{"formula": "Pt2NiGa", "sg": "P4/mmm", "xc": "optB88-vdW", "ΔEf [eV atom⁻¹]": -0.41}